{"formula": "clean Cu(111) surface", "case": "bis(hexafluoroacetylacetonato)copper adsorbed, supercell area of 1.48 nm²", "xc": "r2SCAN+rVV10", "remark": "a lower, reacted state exists; the adsorbed molecule has a nearly broken bond", "shortest distance from the molecule's Cu to the surface's Cu [Å]": 2.39, "shortest distance from the molecule's O to the surface's Cu [Å]": 2.12, "elongation of the molecule's most stretched Cu-O bond on adsorption [%]": 26, "net Bader charge of the adsorbed molecule [e]": -0.99}